First-principles data

α-cristobalite SiO2(101) with single silanols (one OH per surface Si) at 4.9 per nm², reaction O-H* + SiMe3(OMe) + MeNH2 → O-SiMe3* + MeOH + MeNH2 (first ligand exchange), 1.63 nm² cell by ωB97M-V//r2SCAN+rVV10 (remark: not checked against measurements) => co-adsorption energy of both molecules before reaction (negative if bound) -1.61 eV, reaction energy (from the separated reactants to the separated products) -0.26 eV, reaction energy (from the separated reactants to the separated products, at the best site found) -0.49 eV, reaction energy (from the separated reactants to the adsorbed products, before desorption) -1.51 eV, desorption energy of both gaseous products 1.25 eV
H-terminated Si(111) with one H per top-layer Si atom, etch step (*Si)SiCl3 + HF(g) + H2O(g) → *SiH + H2O(g) + SiCl3F(g) (HF breaking the last Si-Si back bond, with H2O as the proton's relay), 1.15 nm² cell by HSE06-D3(BJ)//r2SCAN+rVV10 (remark: not checked against measurements) => co-adsorption energy of both molecules before reaction (negative if bound) -0.74 eV, reaction energy (from the separated reactants to the separated products) -0.62 eV, reaction energy (from the separated reactants to the adsorbed products, before desorption) -1.11 eV, desorption energy of both gaseous products 0.49 eV